## AuFeNi2 (I4/mmm)
DFT-r2SCAN results
400–700 nm absorption cross section per volume of a sphere in water in the small-particle limit: 14 μm²/μm³
700–1350 nm absorption cross section per volume of a sphere in water in the small-particle limit: 4.2 μm²/μm³